crystal, symmetry, functional, formation enthalpy [eV/atom]
Be6CdH12, #148, r2SCAN+rVV10, -0.01